r²SCAN run on C3 Si1 Ta1 Ti5 in No. 156 finished: average volume per atom = 13.5 Å^3/atom
MACE-MPA-0 (machine-learned potential) run on Cr1 Ir6 W1 in No. 123 finished: elastic constant C44 = 259.2 GPa, Poisson's ratio from the Hill-averaged bulk and shear moduli = 0.228, longitudinal sound velocity v_l (polycrystalline) = 5.775 km s⁻¹, transverse sound velocity v_t of the polycrystalline aggregate = 3.426 km s⁻¹, elastic-constant Debye temperature T_D = 463.9 K